Calculated properties

Formula  System  Functional  Remark  N 1s BE shift from N attached to 2 C and one Si in TMSDMA vapor, after addition of the adsorbate-free substrate's work function [eV]
O-precovered Ru(0001) (0.25 ML, hcp sites, 2×2)  N atom (in C2H6N; bonded to 2 C, and to 2 Ru of the surface) of the adsorbed product of the step SiMe3(NMe2) → SiMe3* + NMe2*, adsorption density 0.99 nm⁻²  RPBE ΔSCF on r2SCAN+rVV10 geometries  not checked against measurements; the product may have lower forms  -0.20